Calculated properties

Task: estimate the r²SCAN result for the (110) surface of Cs2AgFeCl6 (#225) (14.3 Å film) (remark: not the ground state).
Answer: EA 5.44 eV

Q: What does SG4 give for the (010) surface of CaZnAs (C2/m) (12.6 Å film)?
A: The EA is 2.80 eV.

Task: estimate the r2SCAN+rVV10 result for the (11-20) surface of HfTi2SiC4 (#156) (8.4 Å film).
Answer: EA 3.02 eV

Q: What does HSE06+D3(BJ) give for a two-dimensional (2D) nanosheet of Sb6Se4Te5 (#12) (2 layers)?
A: The EA is 4.56 eV.

Q: What does r²SCAN give for the (010) surface of MgCdS2 (Cm) (6.1 Å film)?
A: The EA is 3.41 eV.

Q: What does N12 give for the (110) surface of ordered Cd0.5Zn0.5S (#26) (10.2 Å film)?
A: The EA is 3.81 eV.

Task: estimate the HISS+SOC result for the (001) surface of PdAgF4 (P21/c) (11.2 Å film).
Answer: EA 7.65 eV

Task: estimate the LDA result for the (100) surface of MgGa2GeO6 (#15) (8.3 Å film).
Answer: EA 5.19 eV

Task: estimate the r²SCAN result for the (110) surface of AlNbO4 (C2/c) (8.6 Å film).
Answer: EA 3.85 eV

Q: What does r²SCAN give for the (100) surface of Sr4PbSe5 (I4/m) (19.6 Å film)?
A: The EA is 2.19 eV.

Task: estimate the BLYP result for the (100) surface of PbFCl-type BaFI (9.2 Å film).
Answer: EA 1.33 eV

Task: estimate the sX-LDA result for the (11-20) surface of InSbTe2 (R3m) (10.7 Å film).
Answer: EA 4.23 eV